Simulation summary

At the r²SCAN+rVV10 level, Si on the Hf sublattice at the 180° domain boundary on (010) in polar orthorhombic HfO2 (Pca2_1, No. 29) (tetragonal pattern retained, polar layers in registry, +1% biaxial strain perpendicular to the polar axis, charge state 0, defect at fractional (0, 0, 0) of the non-polar parent, 53 Å² of wall area per defect) shows a shortest bond of Si (at its best place at the wall) of 1.67 Å, a Bader charge of Si (at its best place at the wall) of 3.30 e, a shortest bond of Si (in its preferred domain) of 1.72 Å and a Bader charge of Si (in its preferred domain) of 3.29 e.
At the B3LYP-D4/C-PCM with no outer waters level, [Ge(C3H4O3)(OH)4]2- in aqueous media (octahedral, singlet, ligand bound by 1 alcohol O and 1 carboxyl O; ligand, in any protonation state: L-lactate) shows a bond length from Ge to the ligand's alcohol O of 1.900 Å, a bond length from Ge to the ligand's carboxyl O of 2.047 Å, a shortest bond length from Ge to hydroxide of 1.882 Å and a longest bond length from Ge to hydroxide of 1.919 Å.
At the harmonic transition-state theory on RPBE//rev-vdW-DF2 level, the dissociation of Al(N(CH3)2)2(Cp)* into Al(N(CH3)2)(Cp)* and N(CH3)2* on Al/Ru-terminated RuAl(110) shows a log10 of the reaction probability per collision from the gas (300 °C) of -6.6.
At the ωB97M-V//ωB97X-D3(BJ) level, gaseous InCl2(iPr-amd) (name: dichloro(N,N'-diisopropylacetamidinato)indium) shows a In 5s share of the extra electron's orbital in the relaxed anion of 38 %, a In 5p share of the extra electron's orbital in the relaxed anion of 24 %, a Cl 3p share of the extra electron's orbital in the relaxed anion of 19 %, a N 2p share of the extra electron's orbital in the relaxed anion of 9 %, a share of the extra electron's orbital in the relaxed anion that lies outside the free atoms' occupied shells of 5 % and a root-mean-square radius of the extra electron's orbital in the relaxed anion of 2.2 Å.
According to r²SCAN+rVV10, a C atom (in C12H10Co2O6; bonded to 3 C and Co) of reacted dicobalt hexacarbonyl tert-butylacetylene (rearranged) on bare, unpassivated (-111) surface of the monoclinic polymorph of HfO2 (adsorbed at an areal density of 0.76/nm²) (remark: other products may be lower) has a shortest bond length C-C of 1.42 Å, a longest bond length C-C of 1.51 Å, a bond length C-Co of 2.11 Å and a height above the adsorbate-free surface's top heavy atom of 3.2 Å.
According to RPBE, silicon replacing nickel at the pure edge (1/2)⟨110⟩ dislocation in nickel [Fm-3m] (b = 1/2⟨110⟩, line direction ⟨112⟩, slip plane (111), defect spacing of 8.7 Å along the line) (remark: the same calculation in r2SCAN missed its lab check) has a binding energy to the dislocation (positive if they attract) of 0.20 eV.
According to RPBE//r²SCAN+rVV10, the reaction N(surface) + 3/2 F2(g) → 3 F(surface) + 1/2 N2(g) on GaN(0001), with three F for every four top Ga atoms, after replacing 1.0 N per nm² by 3 F each (1.05 nm² cell) (remark: not checked against measurements; a rebuilt layer, which a real surface needn't reach; the polar slab has an unscreened field) has a mean reaction energy (from zero up to this coverage) of -9.10 eV.
At the r²SCAN level, nickel monoaluminide [Pm-3m] (tensile loading in the [210] direction, uniaxial stress state) (remark: past the first instability in r2SCAN) shows a volume change (at 45% tensile strain) of 15.7 %.
At the r²SCAN level, (0001) cleavage through a layer of interstitial H in elemental ruthenium [P63/mmc] (7.9 H atoms/nm² (1 per 2 primitive surface cells), charge-neutral supercell, cleaved between atomic layers 2.13 Å apart) shows a traction (at a rigid opening of 0.25 Å) of 28.0 GPa, a traction (at a rigid opening of 0.45 Å) of 33.6 GPa, a traction (at a rigid opening of 0.52 Å) of 33.8 GPa, a traction (at a rigid opening of 0.65 Å) of 33.0 GPa, a traction (at a rigid opening of 0.9 Å) of 28.3 GPa and a traction (at a rigid opening of 1.4 Å) of 16.1 GPa.
According to r²SCAN, interstitial S in TiC [Fm-3m] (most stable site, S takes a site of C and pushes that atom out, S next to 6 Ti, host C displaced off the lattice sites) has a shortest S-Ti distance of 2.31 Å and a distance of S from the nearest ideal C site (a vacated one) of 0.04 Å.
According to r²SCAN, diffusion of the interstitial N along the (211) twin boundary in C11b WSi2 (remark: not checked against measurements) has a segregation energy from the same defect in bulk WSi2 (negative if bound) of -2.25 eV.
According to HSE06-D3(BJ)//r²SCAN+rVV10, the reaction Si(SiH3)4(g) + H* → Si(SiH3)3* + SiH4(g) (exchange with a surface group; the two bonds swap partners) at a surface Si atom on 2×1-reconstructed silicon (001) surface passivated with hydrogen (slab area 2.36 nm² per cell) (remark: not checked against measurements) has an adsorption energy before reaction (negative if bound) of -0.78 eV, a reaction energy (from the separated reactants to the separated products) of -0.82 eV, a reaction energy (from the separated reactants to the adsorbed products, before desorption) of -0.90 eV and a desorption energy of the gaseous product of 0.08 eV.
At the HISS level, an O vacancy near the interface of amorphous SiO2 on β-Ga2O3(-201) (1.0 Å into the β-Ga2O3 from interface 1) (remark: one site in one model; shallow levels aren't counted) shows a stable charge with the Fermi level at the VBM of β-Ga2O3 of 2 e.
At the HISS level, an O vacancy near the interface of orthorhombic Hf0.5Zr0.5O2(100) on amorphous Al2O3 (5.9 Å into the orthorhombic Hf0.5Zr0.5O2 from interface 1, at a site bonded to 1 Hf + 2 Zr, Fermi level at the VBM of orthorhombic Hf0.5Zr0.5O2, against O2 molecules) (remark: one site in one model; not checked against measurements) shows a formation energy (charge +1) of 2.01 eV, a formation energy (charge 0) of 6.81 eV, a formation energy (charge -1) of 12.65 eV and a formation energy (charge -2) of 18.43 eV.
According to one-shot HSE06 on r²SCAN+rVV10 orbitals and geometries, a free-standing (201) film of 8 cation layers cut from antipolar orthorhombic (Pbca) Hf0.5Zr0.5O2 (indexed on a 10.0 × 5.2 × 5.1 Å cell, Hf and Zr in alternate planes, with 6 H2O taken up on each face per 75 Å² cell) (remark: this method missed its lab check; some molecules are loosely bound and turn easily; sensitive to the arrangement of H; the k-mesh can miss a band edge) has an ionisation energy (from the bulk band edge, face with the higher vacuum level) of 7.75 eV and an ionisation energy (from the bulk band edge, face with the lower vacuum level) of 7.53 eV.
According to r²SCAN+rVV10, ZnEt2 adsorbed on hydroxylated rutile SnO2(110), with 4.7 terminal OH and 4.7 bridging OH per nm² (molecularly adsorbed at 0.78 per nm²) (remark: not checked against measurements; the gap nearly closes, so it's sensitive to the cell and method; depends on the slab's thickness; at best metastable, as a reacted form is lower in r2SCAN+rVV10) has an adsorption energy (negative if bound) of -0.70 eV.
According to GGA-PBEsol, the band of the Mo-O stretch of O bonded to Mo and Si (mixed with the Si-O stretch of O bonded to Mo and Si; one mode per cell) at the reacting site after the step O-MoCl4* + SiH4 → O-MoHCl3* + SiH3Cl (earlier: MoCl5 binds at O-H and loses Cl as HCl) on α-cristobalite SiO2(101) with 4.9 single silanols per nm² (1.6 nm² cell) (remark: not checked against measurements; the product may have lower forms) has an infrared intensity (per cell, field normal to the surface) of 440 km/mol.
According to r²SCAN+rVV10//rev-vdW-DF2, Pt(111) with adsorbed CH3CH2O (remark: the same calculation in rev-vdW-DF2 missed its lab check) has a formation energy (against CH4(g), H2O(g) and H2(g)) of 1.80 eV.
At the LAK on r²SCAN geometries level, V-doped 4H-SiC (P6₃mc, 1.3×10²¹ cm⁻³, 2.78% of C sites substituted) (ordered neutral dopants, h site next to 4 Si, undoped-host r2SCAN lattice, site symmetry Cs, no SOC) (remark: not checked against measurements; another form is close in energy, and other methods may prefer it) shows a magnetic moment per dopant of 1 μB, a magnetic moment on V of 0.80 μB and a magnetic moment on V's neighbors of -0.02 μB.
At the HSE level, the hydrogen-magnesium pair (H(i)–Mg(Al)) in theta-aluminum(III) oxide (charge +1, spin 1/2, on the Al site with 6 O at a mean 1.93 Å, about C1 symmetry, nucleus: O with 3 Al at 1.76 to 1.90 Å, 2.94 Å from the atom with the most spin) (remark: HSE06, which gave the structure, may spread the hole too far) shows an isotropic ¹⁷O hyperfine coupling a of -6.67 MHz, an axial ¹⁷O hyperfine coupling b (A∥ = a + 2b) of -7.19 MHz, a quadrupole coupling eQVzz/h of ¹⁷O of 2.39 MHz, a field-gradient asymmetry η of 0.25, a net spin on the atom (in its Voronoi cell) of 0.039 electrons and a net s spin on the atom (in its PAW sphere) of 0.001 electrons.
At the PBE0-D3(BJ)//ωB97X-D3(BJ) level, the reactant complex of the gas-phase abstraction CoCl2 + SiCl3 → CoCl + SiCl4 (triplet) (remark: not checked against measurements) shows an enthalpy at 298 K relative to the separated reactants of -112.5 kJ/mol.
At the optB88-vdW//rev-vdW-DF2 level, the reaction H2* → 2 H* on Rh(111) precovered with 7.9 NH per nm² (1.01 nm² cell) (remark: the same calculation in rev-vdW-DF2 missed its lab check on clean surfaces' barriers; the layer rearranges into a higher form than its reference, and a lower one may exist) shows an activation barrier from the adsorbed reactant of 0.48 eV, a reverse activation barrier from the separately adsorbed products of 0.34 eV and an energy of the transition state relative to the gas-phase reactant of 0.36 eV.
According to r²SCAN, an O atom (bonded to 3 Ga at 1.91 to 1.94 Å) in amorphous Ga2O3 (defect-free, quenched sample 5) (remark: such values missed their lab check; a learned potential made the glass) has a quadrupole coupling C_Q of ¹⁷O of 5.76 MHz and a field-gradient asymmetry η of 0.33.
At the RPBE//rev-vdW-DF2 level, SiCl4 adsorbate on the Si-terminated (111) surface of CoSi2 precovered with 3.4 C₂H₅C₅H₄ per nm² (cell cross-section 1.49 nm^2) (remark: the same calculation in rev-vdW-DF2 missed its lab check on clean surfaces; the layer has a lower arrangement that the search missed; the clean surface's cell may differ in width) shows a change in adsorption energy from the clean surface (positive if weaker) of 0.02 eV.